Formula	Symmetry	System	Method	Remark	Result
TiVRuSn(1 1 0)	F-43m, #216	4.4 Å thick	HSE06	doubtful: it includes the strain energy of another functional's geometry	surface formation energy 2.0 J m⁻²
CaMg6Pr	P-6m2	-	PBEsol	-	DOS within ~0.4 eV of EF 1.502 states/eV per atom; spin polarization around the Fermi energy 51.49 %; largest atomic spin magnetic moment 2.332 μB
delafossite ScAgO2	-	-	HSE06+BSE	-	refractive index at 589 nm including excitonic effects 2.428
Ca3EuBi2Sb4	Cm	-	PET-OMat-S (machine-learned potential)	-	V/N 31 Å^3/atom
Y2ZnAl	Amm2, #38	cadmium on the zinc site (CdZn), substituted fraction x = 1/6	HSE12s	-	DOS within ~0.4 eV of EF 0.758 states/eV per atom
La3Rh2NiSn3	P-62m, #189	-	HSE06	doubtful: it includes the strain energy of another functional's geometry	formation energy -0.9 eV/atom
Zn6S5Te(1 0 0)	C2, #5	5.8 Å thick	HSE06	-	surface formation energy 0.5 J m⁻²
TiTaSb	I4/mmm, #139	-	r2SCAN+SOC	-	formation energy -0.4 eV/atom